Within DFT-HSE06, orthorhombic AuCo2Cu2CaGe2O12 (Pnnn) is found to have a computed direct gap Eg^dir of 1.54 eV.
Within DFT-HSE06, orthorhombic Fe2Zn5Cd2S10 (Pma2) is found to have a computed direct gap Eg^dir of 1.44 eV.
Within DFT-HSE06, Li2O (Fm-3m) is found to have a computed direct gap Eg^dir of 7.16 eV.
triclinic ZrRh2S5 (P-1) was studied in r²SCAN+rVV10, where its computed direct gap Eg^dir equals 0.53 eV.